Mg3Y3Cu2Ga [P31m], neutral Ga-on-Mg antisite, 27-atom cell, from the pure elements
functional: PET-OMAD-S (machine-learned potential)
E_form: -0.84 eV

Ir4Rh(110) surface [I4/m, #87], film thickness 8.5 Å
functional: HSE06
density of states N(E) averaged over approximately EF ± 0.2 eV: 0.971 states/eV per atom

CeCsCuS3 [Cmcm, #63]
functional: HSE06
calculated largest eigenvalue gap in the neighborhood of the Fermi level: 1.904 eV
calculated energy separation between the highest filled and lowest empty states: 1.904 eV

As2BaP(001) surface [C2/m, #12], film thickness 9.0 Å
functional: PET-OMat-S (machine-learned potential)
specific surface energy: 0.40 J/m2